Simulation summary

formula	symmetry	theory	transverse speed of sound in a polycrystal [km/s]	elastic Debye temperature [K]
tetragonal V2BiScO8	I-4m2	PET-OMAD-S (machine-learned potential)	2.873	410.0
orthorhombic RhIr2W	Cmcm	PET-OMat-S (machine-learned potential)	3.059	414.8
LuNbO4	Cmc21	PBEsol	2.920	411.4
orthorhombic Sn3OsFe2Nb3Li3	Imm2	MACE-MPA-0 (machine-learned potential)	2.946	398.5